First-principles data

alpha-quartz germanium dioxide (P3121), Mg-on-Ge substitution, charge +2, spin 2, about C1 symmetry, nucleus: Ge with 4 O at 1.74 to 1.80 Å, 1.8 Å from the atom with the most spin by r²SCAN on HSE06 geometries (remark: a lower, rearranged state exists; the ground state is unsure) => e²qQ/h of ⁷³Ge -15.6 MHz, net spin within the atom's Voronoi cell -0.010 electrons
α-alumina, Ge-on-Al substitution next to a Hf-on-Al substitution, charge +1, spin 1/2, about C3 symmetry, nucleus: Ge with 3 O at 1.83 Å, part of the defect and with the most spin by PBEsol on HSE06 geometries (remark: this charge is never the stable one) => e²qQ/h of ⁷³Ge 6.74 MHz, net spin within the atom's Voronoi cell 0.365 electrons